Simulation summary

[r²SCAN] Ta2AlC in P63/mmc, #194, Rh at an interstitial site (Rh_{i}): magnetic moment on the Rh atom = 0 μB, relaxation volume = 13.1 Å³, shortest rhodium-aluminum distance = 2.25 Å, shortest rhodium-tantalum distance = 2.84 Å